Calculated properties

formula; space group; functional; remark; result
NiCoP₂S₆; C2, monoclinic; r2SCAN+rVV10; -; band centre from the valence band top (filled shells, S 3p) -3.24 eV
CaAsF₅; P2₁/c, monoclinic; r2SCAN shifted to the HSE06 gap; -; "refractive index at long wavelengths 1.55; electronic permittivity 2.41; refractive index at 589 nm 1.57; birefringence at long wavelengths 0.038; birefringence at 589 nm 0.041; Abbe number 53"
SrCa₃; Pmm2, orthorhombic; r2SCAN meta-GGA; -; "plasma frequency 1.53 eV; rms Fermi velocity 3.14 ×10⁵ m/s; resistivity times mean free path 71.3 ×10⁻¹⁶ Ω m²; lowest plasma frequency 1.39 eV; highest plasma frequency 1.74 eV; resistivity times mean free path along best axis 55.2 ×10⁻¹⁶ Ω m²"
Rb₃Np₂PuTe₆; P3̄1m, trigonal; r2SCAN+rVV10; -; electron effective mass 38.00 m_e
Ti₅Ga₂As₂; Cmce, orthorhombic; r2SCAN meta-GGA; -; "field gradient Vzz (Ga) 2.74 ×10²¹ V/m²; field gradient's asymmetry (Ga) 0.35; quadrupole coupling size (Ga) 11.3 MHz; highest NQR line (Ga) 5.77 MHz; field gradient Vzz (As) 4.11 ×10²¹ V/m²; field gradient's asymmetry (As) 0.68"
As8Te3; R-3m; r2SCAN+rVV10; -; "states at the Fermi level per eV per atom of its element (As 4s) 0.012; states at the Fermi level per eV per atom of its element (As 4p) 0.068; states at the Fermi level per eV per atom of its element (Te 5s) 0.010; states at the Fermi level per eV per atom of its element (Te 5p) 0.044"
HfRuAl; Cmcm; r2SCAN meta-GGA; -; "absorption of a small sphere in water (400 to 700 nm) 14 μm²/μm³; absorption of a small sphere in water (700 to 1350 nm) 6.5 μm²/μm³"
In₂ZrBr₂Cl₄; C2/m, monoclinic; r2SCAN+rVV10; -; "nearest neighbours (Zr–Cl) 2.46 Å; nearest neighbours (Zr–Br) 2.64 Å; nearest neighbours (In–Cl) 3.27 Å"
Pb₃CrO₆; Cmc2₁, orthorhombic; r2SCAN+rVV10; -; distance to the next valence band 0.13 eV
La₄SiTe₃; I4/mmm, tetragonal; r2SCAN+rVV10; -; states at the Fermi level 0.44 per eV per atom
Ba2MgTeO6; Fm-3m; r2SCAN meta-GGA; -; bulk modulus 126 GPa
CaCdBr₄; C2/m, monoclinic; r2SCAN+rVV10; -; "hole density of states mass 5.8 m_e; effective density of valence states at 300 K 3.5e+20 per cm³; distance to the next valence band 0.00 eV"
K₂SiO₂(NH₂)₂; P2₁/c, monoclinic; r2SCAN shifted to the HSE06 gap; -; "refractive index at long wavelengths 1.60; electronic permittivity 2.56; refractive index at 589 nm 1.62; birefringence at long wavelengths 0.004; birefringence at 589 nm 0.006; Abbe number 59"
Sc2CuAg3; P4mm; r2SCAN meta-GGA; -; "unscreened plasma energy of free electrons 4.16 eV; least unscreened plasma energy over polarisations 3.56 eV; lowest plasmon 10.69 eV; sunlight absorbed by an opaque piece 49 %; daylight through a 10 nm film 25 %; width of hyperbolic range 0.00 eV"
HgCoPuO₆; P3̄1c, trigonal; r2SCAN+U; -; "nearest neighbours (Co–O) 1.91 Å; nearest neighbours (Pu–O) 2.01 Å; nearest neighbours (Hg–O) 2.34 Å"
Ni₂RhSi₂; C2/m, monoclinic; r2SCAN meta-GGA; -; "mean Bader basin volume (Ni) 11.2 Å³; mean Bader basin volume (Rh) 16.2 Å³; mean Bader basin volume (Si) 10.7 Å³"
TlMgCrF₆; Ima2, orthorhombic; r2SCAN+U; -; "largest spin moment within a sphere 2.39 μB; mean spin splitting in the top 1 eV of filled states 0.007 eV; mean spin splitting in the bottom 1 eV of empty states 0.008 eV; best other order less best altermagnet -0.1 meV per magnetic atom"
Zr4In; Imma; r2SCAN meta-GGA; -; "nearest neighbours (Zr–Zr) 2.87 Å; nearest neighbours (Zr–In) 3.10 Å"
K₃Pu₃GeS₈; R3̄m, rhombohedral; r2SCAN+rVV10; -; magnetisation 0.37 T
BaPt₄P₆; C2/c, monoclinic; r2SCAN meta-GGA; -; "mean Bader basin volume (Ba) 21.2 Å³; mean Bader basin volume (Pt) 19.7 Å³; mean Bader basin volume (P) 15.9 Å³"
Ba₃Ag₂Zn₂P₄; P3̄m1, trigonal; r2SCAN+rVV10; -; "electrons per atom (filled shells, Ba 5p) 6.0; band centre from the Fermi level (filled shells, Ba 5p) -13.84 eV; electrons per atom (filled shells, Ag 4d) 9.8; band centre from the Fermi level (filled shells, Ag 4d) -5.42 eV; electrons per atom (filled shells, Zn 3d) 10; band centre from the Fermi level (filled shells, Zn 3d) -7.71 eV"
MoZn₅; Cmmm, orthorhombic; r2SCAN meta-GGA; -; mean interband ε2 from 800 to 2500 nm 20
WMoS₄; Cmm2, orthorhombic; r2SCAN+rVV10; elastically unstable; density 6.14 g/cm³
Y₂PtGa₂; C2/m, monoclinic; r2SCAN meta-GGA; -; "nearest neighbours (Pt–Ga) 2.53 Å; nearest neighbours (Ga–Ga) 2.60 Å; nearest neighbours (Y–Ga) 3.03 Å; nearest neighbours (Y–Pt) 3.05 Å"
MnPaGe₂O₈; I4̄m2, tetragonal; HSE06 hybrid DFT; -; calculated least direct gap 1.01 eV
CsMn(CN)₃; Fm3̄m, cubic; r2SCAN meta-GGA; -; mean interband ε2 from 800 to 2500 nm 2.9
WH₂Br₆; C2/c, monoclinic; r2SCAN+U+rVV10; -; "electron density of states mass 8.5 m_e; effective density of conduction states at 300 K 6.2e+20 per cm³; distance to the next conduction band of its spin 0.03 eV; hole mass 3.3 m_e; hole density of states mass 5.3 m_e; effective density of valence states at 300 K 3e+20 per cm³"
Bi2SeS2; Immm; r2SCAN+rVV10; -; "nearest neighbours (Bi–S) 2.80 Å; nearest neighbours (Bi–Se) 2.92 Å"
Cs4PdAs2S8; P-1; r2SCAN+rVV10; -; calculated band gap 2.03 eV
Tl₂CdBr₂F₂; I4/mmm, tetragonal; r2SCAN+rVV10; -; "mean Bader basin volume (Tl) 27.7 Å³; mean Bader basin volume (Cd) 14.6 Å³; mean Bader basin volume (Br) 34.6 Å³; mean Bader basin volume (F) 13.7 Å³"
CuInTeO6; P42nm; r2SCAN meta-GGA; -; "electron density of states mass 7.5 m_e; effective density of conduction states at 300 K 5.2e+20 per cm³; distance to the next conduction band of its spin 0.00 eV; hole mass 2.0 m_e; hole density of states mass 1.8 m_e; effective density of valence states at 300 K 6.3e+19 per cm³"
Ba₂BiNiO₆; Fm3̄m, cubic; r2SCAN+U; -; "nearest neighbours (Ni–O) 2.01 Å; nearest neighbours (Bi–O) 2.10 Å; nearest neighbours (Ba–O) 2.90 Å"